Task: estimate the r2SCAN meta-GGA result for ordered Si2.5Ge0.5C2 (No. 44) (-2.25% biaxial strain in (001), no Poisson relaxation).
Answer: average distance from each atom to its closest neighbor 1.916 Å, shortest Ge–X distance (X in the first shell) 2.257 Å and first-shell Ge bond distance (max.) 2.258 Å

Q: What does HSEsol give for a sheet of GeSc2Te4?
A: The calculated electronic band gap is 1.51 eV.

Q: What does DFT (PBEsol) give for HfSn3O8 (No. 115)?
A: The hole effective mass (harmonic mean over directions) is 1.553 m_e.

Q: What does mBJ give for Mg2ZnO3 (No. 187) (biaxial ε_∥ = +0.5%, (0001) plane)?
A: The hole effective mass (harmonic mean over directions) is 2.671 m_e.

Task: estimate the r²SCAN+D3(BJ) result for MgSn5O6 (No. 99) (+1.6% biaxial strain in (001), no Poisson relaxation).
Answer: average distance from each atom to its closest neighbor 2.172 Å, shortest Sn–X distance (X in the first shell) 2.216 Å and first-shell Sn bond distance (max.) 2.261 Å

Q: What does SevenNet-l3i5 (machine-learned potential) give for antiperovskite Ni3GaC?
A: The formation energy from the elements is -0.11 eV/atom.

When Ga2O3 (R-3c) is measured, the band gap is 5.1 eV (α, corundum).
Task: estimate the HSE06@PBE result for α-Ga2O3 (No. 167).
Answer: calculated electronic band gap 4.45 eV

Task: estimate the DFT (PBE) result for InSe (P63/mmc).
Answer: DOS within ~0.2 eV of E_F 0.334 states/eV per atom

Task: estimate the DFT (PBEsol) result for HfSi4C5 (No. 156).
Answer: CBM effective mass 1.02 m_e

Task: estimate the PET-MAD-S 1.6 (machine-learned potential) result for w-BN (P63mc) (+1% biaxial strain in the (0001) plane).
Answer: strain energy per atom 3.614 meV/atom and mean in-plane stress (negative in compression) 9.756 GPa

Task: estimate the DFT (PBEsol) result for Al3GaSb2As2 (No. 42).
Answer: hole effective mass (harmonic mean over directions) 0.127 m_e, isotropic shear modulus μ (Hill approximation) 33.28 GPa and E_VRH 83.83 GPa

Task: estimate the GFN1-xTB (tight binding) result for Ti2VCN2 (No. 12) (ordered C2/m structure).
Answer: incompressibility 236 GPa